First-principles data

r2SCAN meta-GGA predicts that KTbMo2O8 in Pbcn (remark: 4f levels left out) has a formation energy relative to the convex hull of 0.0 meV per atom and a mass density of 4.61 g cm⁻³.
r2SCAN meta-GGA predicts that Sr3Sn2Si2 in Immm has a formation energy from the elements of -0.55 eV per atom.
r2SCAN meta-GGA gives Mg2PdPt3Si4 in P-4m2 a formation energy from the elements of -0.62 eV per atom.
r²SCAN+rVV10 shifted to the HSE06 gap predicts that Tl3Bi2NpS6 in C2/m has a theoretical offset of the absorption onset above the band gap of 0.54 eV, an absorption threshold for vertical transitions at α = 10 μm⁻¹ of 2.74 eV, an α at 589 nm (direct transitions only) of 3.1 per μm and an ideal solar cell efficiency for a 0.5 μm thick absorber with direct absorption only of 19.2 %.
r2SCAN meta-GGA gives AcTiO3Cl in C2/m an Eg (r2SCAN, no SOC) of 3.68 eV.
r²SCAN+rVV10 gives Rb3NdTm2Te6 in C2/m a me*[010] of 0.43 m_e, an electron mass parallel to the a-axis of 0.43 m_e and an effective mass of electrons along the ab-plane normal of 0.73 m_e.
r²SCAN+U gives BaPu2Cl8 in Cm an average volume of barium atoms by Bader partitioning of 27.4 Å³, an average volume of plutonium atoms by Bader partitioning of 19.7 Å³ and an average volume of chlorine atoms by Bader partitioning of 27.9 Å³.
HSE06 hybrid DFT predicts that K2BiF8 in C2/m has a theoretical Eg^dir of 3.84 eV and a theoretical Eg (with SOC) of 3.84 eV.
r²SCAN+rVV10 predicts that C2H6N6O2 in Cc has a B/G of 2.63, a compressional wave velocity of 4.56 km/s, a S-wave velocity VS of 2.29 km/s, a mean sound speed of 2.57 km/s, a θ_Debye of 373 K and a minimum phonon thermal conductivity of 1.2 W/m-K.
r²SCAN+rVV10 gives C7H6Cl4N2O2 in Cc an elastic constant C46 of -0.4 GPa.
r2SCAN meta-GGA predicts that Sc3Nb3Ru10B4 in Amm2 has an average volume of scandium atoms by Bader partitioning of 9.9 Å³, an average volume of niobium atoms by Bader partitioning of 12.7 Å³, an average volume of ruthenium atoms by Bader partitioning of 17.1 Å³ and an average volume of boron atoms by Bader partitioning of 7.9 Å³.
r²SCAN+U+rVV10 predicts that NaVI4 in P-1 has a mean atomic volume of 34.8 Å^3/atom.
r²SCAN + SOC predicts that C11H12OS2 in P-1 has a valence-band spin splitting Δv of 0.00 meV, a spin-splitting coefficient αVB of 0.00 eV Å, a conduction band spin-splitting energy of 0.00 meV and a conduction-band spin-splitting coefficient α of 0.00 eV Å.
r²SCAN+rVV10 predicts that Cs2BaInBi2 in Pmc21 has an In–Bi nearest-neighbor distance of 3.13 Å, a Ba–Bi nearest-neighbor distance of 3.54 Å, a Cs–Bi nearest-neighbor distance of 3.71 Å and a Cs–In nearest-neighbor distance of 3.93 Å.
r²SCAN+rVV10 predicts that Ba2InTiSe5 in Cmc21 has a hole eff. mass (a direction) of 1.7 m_e.
r2SCAN meta-GGA predicts that BaAu3Ge in P4/nmm has a ħω_p of 4.55 eV, an RMS Fermi velocity of 6.01 ×10⁵ m/s, an interconnect figure of merit ρλ of 17.1 ×10⁻¹⁶ Ω m², a lowest Drude plasma frequency of 3.88 eV, a largest principal plasma frequency of 5.66 eV and a resistivity × MFP along the best axis of 12.1 ×10⁻¹⁶ Ω m².